First-principles data

orthorhombic perovskite lanthanum vanadite
functional: PBEsol
remark: not the ground state
ΔHf: -3.00 eV atom⁻¹

Ca2Ag2CuNi7 [Pm]
functional: r2SCAN
ΔHf: -0.01 eV atom⁻¹

AuPS2 [Pm]
functional: rev-vdW-DF2
ΔHf: -0.17 eV atom⁻¹

In5Ga2N7 [I-4m2]
functional: MACE-MPA-0 (machine-learned potential)
ΔHf: -0.08 eV atom⁻¹

Cs2Ge3Te5 [C2/m]
functional: PBEsol
ΔHf: -0.41 eV atom⁻¹

CaPdO3 [Cmcm]
functional: LDA
ΔHf: -1.86 eV atom⁻¹

PdSnSe3 [P21/m]
functional: r²SCAN+D3(BJ)
ΔHf: -0.36 eV atom⁻¹

Ag6GeSO8 [I41/amd]
functional: LDA
remark: doubtful: it includes the strain energy of another functional's geometry
ΔHf: -0.93 eV atom⁻¹

Rh2NiIn3 [P-3m1]
functional: PBEsol
ΔHf: -0.31 eV atom⁻¹

HfZrTaS6 [Cm]
functional: LDA
remark: doubtful: it includes the strain energy of another functional's geometry
ΔHf: -1.58 eV atom⁻¹

MnCdAl4O8 [F-43m]
functional: TM
ΔHf: -2.59 eV atom⁻¹

Cs2KLi3Se3O12 [Imm2]
functional: r2SCAN
ΔHf: -1.53 eV atom⁻¹

In2AlGaS3Se, two-dimensional structure
functional: LDA
remark: doubtful: it includes the strain energy of another functional's geometry
ΔHf: -0.64 eV atom⁻¹

HfNbSnS6 [P312], two-dimensional structure, 1 monolayer
functional: PET-OMat-S (machine-learned potential)
remark: doubtful: it includes the strain energy of another functional's geometry
ΔHf: -0.92 eV atom⁻¹

Cu2HgGeS2Te2 [Fmm2]
functional: LDA
remark: doubtful: it includes the strain energy of another functional's geometry
ΔHf: -0.13 eV atom⁻¹

β-Sr2SiO4 [P21/c]
functional: MACE-MPA-0 (machine-learned potential)
ΔHf: -3.18 eV atom⁻¹
measured: formation enthalpy -2329 kJ/mol (monoclinic)